{"formula": "4H-silicon carbide", "case": "S_C–v_Si complex, lowest-energy configuration for each charge state", "xc": "r2SCAN", "remark": "not checked against measurements", "V_rel (q = -1, EF = VBM) [Å3]": 8.0, "V_rel (q = -1, EF = CBM) [Å3]": 7.7, "formation energy shift per percent of tensile biaxial (001) strain, q = -1, at EF = EV [meV/%]": -136, "rate of change of the formation energy with uniaxial-stress tensile strain along [100], q = -1, Fermi energy at the valence band edge, lowest value over orientations [meV/%]": -65, "formation energy change per unit tensile strain under [100] uniaxial stress, highest value over orientations, q = -1, EF at the valence band maximum [meV/%]": -39}
{"formula": "monoclinic HfO2", "sg": "P21/c", "case": "interstitial Fe, in its lowest form at each charge", "xc": "HSE06", "remark": "not checked against measurements", "V_rel (q = +2, EF = VBM) [Å3]": 7.1, "V_rel (q = +2, EF = CBM) [Å3]": 7.2}